Calculated properties

SrVSi2O6 in C2/c, No. 15 by r2SCAN+U => energy above the convex hull of competing phases -3 meV/atom
CdF2·H2O in P2_1, No. 4 by r2SCAN+rVV10 => energy above the convex hull of competing phases 34 meV/atom
Hg3CrO5 in P3, No. 143 by r²SCAN => energy above the convex hull of competing phases 63 meV/atom
Sr3PbMn4O10 in Pmn21 by r2SCAN+U (remark: with spin-orbit coupling) => energy above the convex hull of competing phases 35 meV/atom